According to HSE06, CuTa2 in Fmmm, no. 69 has a DOS near EF (about ±0.2 eV) of 0.567 states/eV per atom, a ⟨vF⟩ of 5.417 10⁵ m/s, a VRH shear modulus G of 57.38 GPa, a Hill-averaged Young's modulus of 155.4 GPa, a ν_VRH of 0.354 and an aggregate compressional wave velocity VP of 4.172 km s⁻¹.

At the rVV10 level, Pd2PtSn in P4/mmm, no. 123 ((001) in-plane biaxial strain of -1.5%) (remark: doubtful: the average over energy may be far from the value at the Fermi level itself, and can even change the other way) shows a DOS near EF (about ±0.2 eV) of 0.301 states/eV per atom.

According to HSEsol, C3HfNbTa in Imm2, no. 44 (lattice fixed to that of VHfTaC3) has a DOS near EF (about ±0.2 eV) of 0.224 states/eV per atom.

At the HSEsol level, Al2CuNi in I-4m2, no. 119 shows a DOS near EF (about ±0.2 eV) of 0.259 states/eV per atom and a ⟨vF⟩ of 8.836 10⁵ m/s.